Q: What does r2SCAN give for V₄Cr₂Al₃C₃ (C2/c)?
A: The N(EF) is 0.44 per eV per atom.

Task: estimate the r2SCAN result for NiAs-type MnBi.
Answer: N(EF) 0.38 per eV per atom